DFT results

[r2SCAN+rVV10] Pca2₁ Hf0.5Zr0.5O2 with 12.5% Gd on cation sites, compensated by vacancies on 3.12% of O sites, (111) thin film under +2% epitaxial strain, equal biaxial, one Hf14Zr14Gd4O62 SQS supercell, single-domain, Cartesian 1 along the longest lattice vector of the polar cell, 3 along +P with fluorite as the zero of polarization (remark: not checked against measurements; the polar phase is strongly distorted): elastic constant C44 = 66 GPa, elastic constant C55 = 50 GPa, elastic constant C66 = 71 GPa
[r2SCAN meta-GGA] Pca2₁ Hf0.5Zr0.5O2 with 12.5% Y on cation sites, compensated by vacancies on 3.12% of O sites, (111) thin film under 0% epitaxial strain, equal biaxial, one Hf14Zr14Y4O62 SQS supercell, single-domain, Cartesian 1 along the longest lattice vector of the polar cell, 3 along +P with fluorite as the zero of polarization (remark: not checked against measurements): elastic constant C44 = 73 GPa, elastic constant C55 = 58 GPa, elastic constant C66 = 96 GPa
[r2SCAN meta-GGA] polar Pca2₁ orthorhombic Hf0.5Zr0.5O2, (011) thin film under +3% epitaxial strain, equal biaxial, one Hf16Zr16O64 SQS supercell, single-domain, Cartesian 1 along the longest lattice vector of the polar cell, 3 along +P with fluorite as the zero of polarization (remark: not checked against measurements): elastic constant C44 = 83 GPa, elastic constant C55 = 40 GPa, elastic constant C66 = 97 GPa